Calculated properties

Q: What does r2SCAN give for As₂HgLi₂Mg (P4̄m2, No. 115)?
A: The formation energy is -0.6 eV per atom.

Task: estimate the r2SCAN result for Al₂PbZr₄ (Cmmm, No. 65).
Answer: formation energy -0.4 eV per atom

Task: estimate the r2SCAN+rVV10 result for Ca(OH)₂ (hydrated lime) (C2/c, No. 15).
Answer: formation energy -2.0 eV per atom
Experimentally, Ca(OH)2 (P-3m1) has a formation enthalpy of -986.09 kJ/mol (single crystal, 298.15 K, solution calorimetry).

Q: What does r2SCAN give for LaMnTl (P4/nmm, No. 129)?
A: The formation energy is -0.3 eV per atom.

Task: estimate the r2SCAN result for SnS2 (Fd-3m).
Answer: formation energy -0.5 eV per atom
Measurements on SnS2 (P-3m1) find a formation enthalpy of -36.7 kcal/mol (298 K).

Task: estimate the r2SCAN+rVV10 result for ordered GaSe₀.₅S₀.₅ (P3̄m1, No. 164).
Answer: formation energy -0.7 eV per atom

Q: What does r2SCAN+rVV10 give for Cl₆KTeTl (P312, No. 149)?
A: The formation energy is -1.2 eV per atom.

Q: What does PBE give for Al₃Pt₃Sn₄ (Im3̄m, No. 229)?
A: The formation energy is -0.4 eV per atom.

Task: estimate the r2SCAN result for L12 Co₃Nb.
Answer: formation energy 0.0 eV per atom
Experiment gives Co3Nb (phase not stated) a formation enthalpy of -14.1 kcal/mol (298 K).

Q: What does r2SCAN give for As₂EuLi₂ (I4/mmm, No. 139)?
A: The formation energy is -1.0 eV per atom.

Q: What does r2SCAN give for F₆K₂NaY (P2₁/c, No. 14)?
A: The formation energy is -3.6 eV per atom.

Q: What does r2SCAN+rVV10 give for vacancy-ordered double perovskite cesium hexachlorotellurate?
A: The formation energy is -1.6 eV per atom.

Task: estimate the r2SCAN+rVV10 result for Cs2LiCo(CN)6 (Fm-3m) (no spin).
Answer: formation energy -0.3 eV per atom

Task: estimate the r2SCAN+U+rVV10 result for CoCuI₃ (P6₃, No. 173).
Answer: formation energy -0.1 eV per atom

Task: estimate the r2SCAN+D4 result for Cl₇NP₂ (R3̄, No. 148).
Answer: formation energy -0.7 eV per atom

Q: What does HSEsol give for Li₂PbF₆ (lithium hexafluoroplumbate) (P321, No. 150)?
A: The formation energy is -2.5 eV per atom.

Q: What does r2SCAN give for cubic double perovskite barium magnesium rhenium oxide?
A: The formation energy is -2.7 eV per atom.

Task: estimate the r2SCAN result for FeMn₄Rh (P4/mmm, No. 123).
Answer: formation energy -0.2 eV per atom

Q: What does r2SCAN+U+rVV10 give for groutite (manganese(III) oxyhydroxide)?
A: The formation energy is -1.7 eV per atom.
Experimentally, MnO(OH) (monoclinic, P21/c) has a formation enthalpy of -577 kJ/mol, or -1.5 eV/atom (298 K).

Task: estimate the r2SCAN+rVV10 result for NaLaCl4 (P3) (no spin).
Answer: formation energy -2.6 eV per atom

Task: estimate the r2SCAN result for B₄ErPd (Pmma, No. 51).
Answer: formation energy -0.6 eV per atom

Q: What does HSE06 give for NaPRb₂ (P6₃/mmc, No. 194)?
A: The formation energy is -0.3 eV per atom.

Q: What does r2SCAN+rVV10 give for Al₂AsO₆Tl (Cmcm, No. 63)?
A: The formation energy is -2.3 eV per atom.

Q: What does HSE06 give for NaBiW₂O₈ (sodium bismuth tungstate) (P1̄, No. 2)?
A: The formation energy is -2.0 eV per atom.

Task: estimate the r2SCAN+rVV10 result for VO(PO4) (C2/m).
Answer: formation energy -2.4 eV per atom
As measured, VO(PO4) (phase not stated) has a formation enthalpy of -1658.5 kJ/mol, or -2.4556 eV/atom (298 K).

Task: estimate the r2SCAN result for PdVTe (I-4m2).
Answer: formation energy -0.2 eV per atom

Q: What does HSEsol give for CsGaSe₂-mC16?
A: The formation energy is -1.1 eV per atom.

Q: What does r2SCAN give for TlZnGaO4 (R3m)?
A: The formation energy is -1.5 eV per atom.

Q: What does r2SCAN give for PmHg6Zn (Fm-3m)?
A: The formation energy is -0.1 eV per atom.

Q: What does r2SCAN+U+rVV10 give for Cl₆Rb₂TiV (P3̄m1, No. 164)?
A: The formation energy is -2.0 eV per atom.

Task: estimate the r2SCAN+rVV10 result for Ac₂Br₁₅Tl₃ (R32, No. 155).
Answer: formation energy -1.2 eV per atom

Task: estimate the r2SCAN result for Cs₂F₅GeI (P6̄, No. 174).
Answer: formation energy -2.6 eV per atom